Computed values

With PBEsol, we obtain for interstitial B at the Si-terminated CoSi<sub>2</sub>(111) ∥ N-terminated WC-prototype TaN(0001) coincidence interface (1 solute per 0.86 nm², 7:12 surface unit cell match, twist angle 10.9°, TaN strain -2.2% and -2.2%) (remark: not checked against measurements; an idealized interface, with no sites tried inside the TaN; it's nearly two separate defects in one place; a lower structure may exist; the clean interface may be only metastable) a segregation energy from its most stable form, which pushes one Co off its site into an interstice, in bulk CoSi2 (negative if bound) (most stable site) of -1.26 eV.
With PBEsol, we obtain for interstitial B at the coincidence interface of Si-terminated CoSi2(111) with bcc Ta(110) (areal solute density 1/1.22 nm⁻², commensurate 5:8 surface cells, θ = 24.7°, ε(Ta) = 0.5%, -1.5%) (remark: not checked against measurements; an idealized interface, with no sites tried inside the Ta; it's nearly two separate defects in one place) a segregation energy from its most stable form, which pushes one Co off its site into an interstice, in bulk CoSi2 (negative if bound) (most stable site) of -0.83 eV.